- monoclinic HfO2 [P21/c], Nb on Hf's site next to S on O's site, charge 0, spin 1/2, on the O site with 3 Hf at a mean 2.08 Å, about C1 symmetry, nucleus: O with 1 Nb at 2.11 Å and 3 Hf at 2.15 to 2.24 Å, 2.11 Å from the atom with the most spin, the higher in isotropic coupling's size of 2 such: r2SCAN on HSE06 geometries ¹⁷O CQ 0.82 MHz, ∫(ρ↑ − ρ↓) dV over the atom's Voronoi cell 0.048 electrons
- alpha-Al2O3 [R-3c], N on O's site next to Zr on Al's site, charge -1, spin 1/2, about C1 symmetry, nucleus: O with 3 Al at 1.81 to 2.04 Å and 1 Zr at 2.22 Å, 2.22 Å from the atom with the most spin: HSE06 hybrid DFT (remark: the sign means little, as η is near 1) ¹⁷O CQ 2.53 MHz, η_EFG 0.93